Computed values

compound	space group	system	method	remark	result
amorphous InGaZnO4 of low density (5.24 g/cm³)	-	Ga atom (neighbours O at 1.82, 1.83 and 1.85 Å; H at 1.59 Å; nearest metal Zn at 2.86 Å; 1.59 Å from the defect) at an O vacancy with one H 2.5 Å away (charge -1; as H on metal; the missing O was bonded to 1 In and 2 Zn; the metals nearest to the vacant site are Zn at 1.2 Å, In at 1.9 Å, Zn at 2.8 Å, Ga at 3.1 Å and Ga at 3.4 Å)	r2SCAN	not checked against measurements; a learned potential made the glass; metals trap two of the electrons, and in HSE06 such forms are almost never as stable as charge +1; without the cell's charged background, about 0.2 eV higher per unit of positive charge; with the core hole its sign may differ	initial-state ΔBE(Ga 1s) vs. the Ga mean in the defect-free film -0.06 eV; initial-state Ga 1s core-level binding energy shift relative to the same atom in the defect-free structure -0.22 eV
bare Ta(110)	-	surface Ta atom (bonded to 10 Ta, and to 2 O of the adsorbate; 0.1 Å above the adsorbate-free surface's top heavy atom) beside reacted O2 (split into 2 × O (on Ta)), coverage 0.81 per nm²	RPBE ΔSCF on r2SCAN+rVV10 geometries	other products may be lower	Ta 4f7/2 binding energy (referenced to the Fermi level, calibrated to one measured line) 22.64 eV; ΔBE(Ta 4f7/2) vs. the substrate peak 1.07 eV
rearranged form of fluorinated wurtzite ZnO(10-10), with F	-	recoil ejection of F from the surface, kick along the outward normal to the F atom, which has 2 F-Zn bonds to the surface and is outermost, 1.34 nm² cell at 0 K	r2SCAN	-	mean F–Zn anchoring bond length, pre-kick 1.94 Å; net atomic charge from Bader analysis of the F atom about to be kicked -0.74 e; mean Bader charge ⟨q_Zn⟩ of its bonding partners before the recoil 1.42 e
alpha-quartz SiO$_{2}$	No. 154	Al dopant on a Si site complexed with interstitial Na, charge +1, spin 1/2, about C1 symmetry, nucleus: O with 2 Si at 1.60 to 1.63 Å, 2.57 Å from the atom with the most spin	HSE06	HSE06, which gave the structure, may spread the hole too far	¹⁷O hyperfine coupling (A$_{xx}$ + A$_{yy}$ + A$_{zz}$)/3 -10.7 MHz; ¹⁷O anisotropic HFCC A$_{aniso}$ (A∥ = A$_{iso}$ + 2A_aniso) -11.0 MHz; ¹⁷O NQCC -5.11 MHz; asymmetry parameter of the electric-field-gradient (EFG) tensor 0.21; spin density integrated over the atom's Voronoi cell 0.060 electrons; net s-electron spin within the atom's projector augmented-wave sphere 0.002 electrons
w-AlN	-	Y dopant on an Al site complexed with a N self-interstitial, charge 0, spin 1/2, about Cs symmetry, nucleus: Al with 4 N at 1.79 to 1.88 Å, 1.79 Å from the atom with the most spin, mean of 2 alike	DD-PBE0 on HSE06 geometries	-	²⁷Al quadrupolar coupling constant 5.43 MHz; spin density integrated over the atom's Voronoi cell 0.020 electrons
C interstitial defect in the vicinity of the nitrided SiO$_{2}$/4H-SiC{0001} polar-face interface	-	0.6 Å into the amorphous SiO2 from interface 2, the C face, (000-1), of 4H-SiC against nitrided SiO2, bonded to 1 C + 1 O at charge +2, bonded to 1 C + 1 O + 1 Si at charge -2	HSE06	one site in one model; one charge is only metastable; includes a wider rearrangement of the stack; this method missed its lab check	optical charge-transition level from charge +1 to 0, relative to the 4H-SiC VBM 0.78 eV; ionic relaxation energy in charge state 0 after a vertical transition from charge state +1 0.80 eV; mass-weighted structural difference between the equilibrium geometries in charge states +1 and 0 1.3 amu^½ Å
hexagonal GaN	-	Mn dopant on a Ga site complexed with a N self-interstitial, charge 0, spin 5/2, about C1 symmetry, nucleus: Ga with 4 N at 1.92 to 1.96 Å, 3.13 Å from the atom with the most spin	DD-PBE0 on HSE06 geometries	a state with opposed spins is lower; not HSE06's ground state; the sign means little, as η is near 1	⁶⁹Ga quadrupole coupling constant -7.37 MHz
unsupported 12-cation-layer (001) slab cleaved from ferroelectric o-ZrO$_{2}$ (Pca21)	-	2 adsorbed H$_{2}$O per face in a 27 Å² cell, negative face given 1 H⁺ taken from the positive face, polar direction c	r2SCAN on r2SCAN+rVV10 geometries	not checked against measurements; rough, as the bare film leaves this phase	reaction energy per cell of the bare film taking up H$_{2}$O (negative when exothermic) -5.920 eV
tetragonal SrTiO$_{3}$	No. 140	Nb dopant on a Ti site, charge state +1	r2SCAN	-	mean Bader charge on 6 O atoms at 2.0 Å from the defect centre -1.31 e; mean Bader charge on 8 Sr atoms at 3.4 Å from the defect centre 1.63 e; Ti Bader charge (one atom, 3.9 Å from the defect center) 2.30 e; mean Bader charge on 2 O atoms at 4.3 Å from the defect centre -1.30 e
amorphous In-Zn oxide (In:Zn = 5:1)	-	O atom (of a hydroxyl; neighbours In at 2.11 Å (which has 6 O), In at 2.25 Å (5 O), In at 2.26 Å (6 O); H at 0.982 Å; 0.98 Å from the defect) at interstitial H (charge -1; as a hydroxyl; nearest metals Zn at 2.2 Å, In at 2.3 Å, In at 2.6 Å, In at 2.8 Å and In at 3.4 Å)	r2SCAN	such values missed their lab check; a learned potential made the glass; it may ionize in a larger cell; metals trap two of the electrons, and in HSE06 such forms are almost never as stable as charge +1	C_Q (e²qQ/h) of ¹⁷O -5.11 MHz; EFG tensor asymmetry 0.54
amorphous In-Ga mixed oxide with a molar In-to-Ga ratio of 1:1	-	O atom (bonded to 3 In; to 4 In without the defect; 1.53 Å from the defect) at an O vacancy holding one H (charge -1; as H on metal; the missing O was bonded to 3 In and 1 Ga; nearest metals Ga at 1.9 Å, In at 2.4 Å, In at 2.6 Å, In at 2.7 Å and In at 3.1 Å)	r2SCAN	such values missed their lab check; a learned potential made the glass; it may ionize in a larger cell; metals trap two of the electrons, and in HSE06 such forms are almost never as stable as charge +1; includes a lasting rearrangement of the glass	C_Q (e²qQ/h) of ¹⁷O 4.84 MHz; EFG tensor asymmetry 0.69
amorphous In-Zn oxide (In:Zn = 1:3)	-	O atom (bonded to 2 In and 1 Zn; to 2 In and 2 Zn without the defect; 2.66 Å from the defect) at an O vacancy (charge +2; the missing O was bonded to 1 In and 4 Zn; nearest metals Zn at 2.0 Å, Zn at 2.1 Å, Zn at 2.3 Å, In at 2.4 Å and Zn at 3.0 Å)	LAK on r2SCAN geometries	such values missed their lab check; a learned potential made the glass; includes a lasting rearrangement of the glass	C_Q (e²qQ/h) of ¹⁷O -3.37 MHz
first intermediate in the aqueous cleavage of the Ge-O bond of Ge(OH)3-OSiH3 (a cluster model of SiGe's oxide) by acid hydrolysis with H3O⁺	-	1 further explicit water, etchant at 1 mol/L, associative path; at this point: adduct	B3LYP-D4/C-PCM	-	Ge-O bond distance (bond to the leaving group) 1.856 Å
F_S in free-standing monolayer 2H-MoS$_{2}$ under 2% biaxial compressive strain	-	-	rev-vdW-DF2	not checked against measurements	zero-charge formation energy from gaseous F$_{2}$ and α-S -0.51 eV
Ta-site La in amorphous Ta$_{75}$Si$_{25}$	-	mean value over the sites sampled	PBEsol on r2SCAN geometries	not checked against measurements; a learned potential made the glass; only 1 site gave a value; sites were chosen for an easy hop of the host's atom	hopping barrier to a neighbouring vacant Ta site 0.17 eV
the aqueous cleavage of the Si-O bond of Si(OH)3-OSi(OH)3 (a cluster model of SiO2) by HF	-	1 further explicit water, etchant at 1 mol/L, associative path	r2SCAN-D4/SMD//B3LYP-D4	this method missed its lab check	relative Gibbs energy of the pre-reactive complex (25 °C, separated reactants as zero) 13.4 kJ/mol; G$_{rel}$ of the Si–F bond-forming, H-transfer transition state TS1 (25 °C, zero at separated reactants) 57.6 kJ/mol; ΔG(INT1, adduct) at 25 °C relative to separated reactants 26.1 kJ/mol; free energy of the hydrogen-transfer transition state TS2 with respect to the isolated reactants at 25 °C 26.6 kJ/mol; ΔG(IM2) relative to isolated reactants (adduct, T = 25 °C) 17.8 kJ/mol; free energy of the third transition state (2 hydrogen transfers) relative to the isolated reactants at 25 °C 49.2 kJ/mol
reaction Zr(CH3CH(CH2)CH3)I3* → Zr(CH3C(CH2)CH3)I3* + H* on Al-terminated D023-ZrAl3(110)	-	-	rev-vdW-DF2	this method missed its lab check; the barrier may be too low, as DFT didn't follow the whole path	transition-state energy relative to the adsorbed reactant 0.54 eV
gaseous Mo(CO)4(py)	-	name: tetracarbonyl(pyridine)molybdenum	G0W0@ωB97X-D3(BJ)//ωB97X-D3(BJ)	not checked against measurements	negative of the energy of occupied level 13 relative to vacuum, counted from the highest, degenerate levels grouped 15.1 eV; negative of the energy of occupied level 14 relative to vacuum, counted from the highest, degenerate levels grouped 15.3 eV; negative of the energy of occupied level 15 relative to vacuum, counted from the highest, degenerate levels grouped 15.9 eV; negative of the energy of occupied level 16 relative to vacuum, counted from the highest, degenerate levels grouped 17.2 eV; negative of the energy of occupied level 17 relative to vacuum, counted from the highest, degenerate levels grouped 17.2 eV; negative of the energy of occupied level 18 relative to vacuum, counted from the highest, degenerate levels grouped 17.4 eV
MgSiO$_{3}$ in non-crystalline form	-	one Kr atom, site of lowest insertion energy in one supercell, nearest atom of the unperturbed glass 2.33 Å from its center, tightest contact Kr–O 2.74 Å	rev-vdW-DF2 on r2SCAN+rVV10 geometries	not checked against measurements; a learned potential made the glass; bonds of the glass change	E$_{sol}$ (vs. free gas, < 0 if bound) 1.06 eV
the product complex of the gas-phase protolysis RuHF4 + H2 → RuH2F3 + HF	-	quartet	PBE0-D3(BJ)//ωB97X-D3(BJ) (ωB97X-V for some structures)	not checked against measurements	enthalpy minus the summed enthalpies of the isolated reactants, all at 298 K 85.3 kJ/mol
amorphous In$_{3}$GaZn$_{2}$O$_{8}$ with an amorphous Al$_{2}$O$_{3}$ overlayer	-	Al atom (bonded to 4 O at 1.74 to 1.80 Å; 4.0 Å from the defect's centre; 4.9 Å into the amorphous Al2O3 from the interface) at an O vacancy with added H (charge +3; 4.7 Å into the amorphous Al2O3 from the interface) in a stack	PBEsol ΔSCF on HSE06 geometries	atoms' shifts narrowly missed their lab check; one small model of the interface; includes a wider rearrangement of the stack; atoms move off their sites; the passivant doesn't stay bonded at the defect; the frozen core made Al's shifts 12% off in test molecules	ΔBE (Al 2p, same atom, with defect minus without) 1.19 eV; contribution of initial-state effects to the aluminum 2p XPS shift compared with the same atom without the defect 1.15 eV; final-state component of the Al 2p CLS vs. the same atom in the defect-free cell 0.04 eV
gaseous (CF3CO)2O	-	name: trifluoroacetic anhydride	G0W0@ωB97X-D3(BJ)//ωB97X-D3(BJ)	-	negative of the energy of occupied level 1 relative to vacuum, counted from the highest, degenerate levels grouped 12.3 eV; negative of the energy of occupied level 2 relative to vacuum, counted from the highest, degenerate levels grouped 13.2 eV; negative of the energy of occupied level 3 relative to vacuum, counted from the highest, degenerate levels grouped 13.7 eV; negative of the energy of occupied level 4 relative to vacuum, counted from the highest, degenerate levels grouped 15.4 eV; negative of the energy of occupied level 5 relative to vacuum, counted from the highest, degenerate levels grouped 15.9 eV; negative of the energy of occupied level 6 relative to vacuum, counted from the highest, degenerate levels grouped 16.0 eV
aminated monoclinic HfO$_{2}$(001) with 3.8 bridging NH$_{2}$ and 3.8 bridging OH per nm²	-	band of the rock of NH2 bonded to two Hf (one mode per cell) at the reacting site after the step N-H* + MoO2Cl2 → N-MoO2Cl* + HCl, slab model with a cell area of 1.1 nm²	rev-vdW-DF2	not checked against measurements; the product may have lower forms	I$_{IR}$ per cell (E ⊥ surface) 2.8 km/mol
ferroelectric Pca2_1 Hf$_{0.5}$Zr$_{0.5}$O$_{2}$(001) film sandwiched between Nb-terminated NbN(111) electrodes under short-circuit conditions	-	8 cation planes thick, ordered alloy, rock-salt NbN strained to fit the film, abrupt single-domain model, polarization counted from cubic fluorite, polarized from bottom to top, with one O moved from the film's outermost layer into the electrode at the bottom interface, one per 79 Å², neutral cell	r2SCAN+rVV10	not checked against measurements; an electrode reconstructed; the defect may be spread over several sites	net electrons gained by the bottom electrode's host atoms from the defect (QTAIM) 0.15; electron donation from the defect to the top electrode (TE) atoms by Bader partitioning 0.01; Bader charge on the moved O atom -1.34 e; depth of the moved O beyond the electrode's first metal plane 1.42 Å
amorphous In-Ga mixed oxide with a molar In-to-Ga ratio of 1:2	-	O atom (bonded to 1 In and 2 Ga; 3.40 Å from the defect) at an O vacancy holding two H (charge +2; as one H on metal and a hydroxyl; the missing O was bonded to 3 Ga; nearest metals Ga at 1.8 Å, Ga at 2.3 Å, Ga at 2.7 Å, Ga at 3.0 Å and Ga at 3.0 Å)	LAK on r2SCAN geometries	such values missed their lab check; a learned potential made the glass	C_Q (e²qQ/h) of ¹⁷O 5.05 MHz
the aqueous cleavage of the Ge-Si bond of Ge(OH)3-SiH3 (a cluster model of SiGe) by NH2O⁻	-	3 further explicit waters, etchant at 1 mol/L, associative path	ωB97M-V/C-PCM//B3LYP-D4	this method missed its lab check	relative Gibbs energy of the pre-reactive complex (25 °C, separated reactants as zero) -26.6 kJ/mol; Gibbs free energy of the first transition state (Ge-O bond formation) relative to the separated reactants at 25 °C -11.6 kJ/mol; ΔG(INT1, adduct) at 25 °C relative to separated reactants -16.3 kJ/mol; ΔG$_{TS2}$ relative to the free reactants (Ge-Si breaking, T = 25 °C) 68.4 kJ/mol; relative Gibbs energy ΔG of INT2 (bond cleaved, incoming group bound to the central atom, 25 °C, separated reactants as zero) 62.5 kJ/mol; relative Gibbs energy of the third transition state (hydrogen transfer, 25 °C, separated reactants = 0) 62.1 kJ/mol
amorphous Ga-Zn mixed oxide with a molar Ga-to-Zn ratio of 1:2	-	O atom (bonded to 2 Ga and 1 Zn at 1.88 to 1.94 Å), non-defective cell, melt-quench realization 4	r2SCAN	such values missed their lab check; a learned potential made the glass	C_Q (e²qQ/h) of ¹⁷O 5.36 MHz; EFG tensor asymmetry 0.23
5-atom Al nanocluster on a single-layer 1T-SnS$_{2}$ nanosheet	-	unreacted with the surface	PBEsol	the same calculation in r2SCAN+rVV10 missed its lab check; a larger cell may hold a lower, longer shape; rests on an intact structure that is metastable against reacting with the surface	energy of the heaped or upright form relative to the flat-lying form -0.18 eV
CaSi$_{2}$	No. 166	interstitial Cl complexed with a Ca vacancy	LAK + defect scattering theory	not checked against measurements	Δρ$_{0}$,avg/c in the dilute limit 89.9 μΩ cm per at.%
GaAs (F-43m) with P on 3.12% of the As sites (6.9×10²⁰ cm⁻³)	-	periodic array of neutral dopants, at the undoped r2SCAN lattice, site symmetry -43m	r2SCAN	not checked against measurements	average P nearest-neighbor distance 2.391 Å; P off-center displacement 0.00 Å; avg. NN bond length of the replaced host atom (undoped) 2.454 Å
amorphous Ga-Zn mixed oxide with a molar Ga-to-Zn ratio of 5:1	-	Zn atom (neighbours O at 1.92, 2.00, 2.04 and 2.12 Å; nearest metal Ga at 3.08 Å; 2.84 Å from the defect) at interstitial H (charge +1; as a hydroxyl; nearest metals Ga at 2.3 Å, Zn at 2.4 Å, Zn at 2.8 Å, Ga at 3.0 Å and Ga at 3.3 Å)	LAK on r2SCAN geometries	such values missed their lab check; a learned potential made the glass	QCC C_Q for Zn-67 -25.9 MHz; EFG tensor asymmetry 0.76
amorphous In-Zn mixed oxide with a molar In-to-Zn ratio of 1:2	-	Zn atom (bonded to 4 O; 3.76 Å from the defect) at an O vacancy (charge +2; the missing O was bonded to 2 In and 2 Zn; nearest metals Zn at 2.2 Å, In at 2.5 Å, Zn at 2.6 Å, In at 2.6 Å and Zn at 3.3 Å)	r2SCAN	such values missed their lab check; a learned potential made the glass	QCC C_Q for Zn-67 16.6 MHz; EFG tensor asymmetry 0.51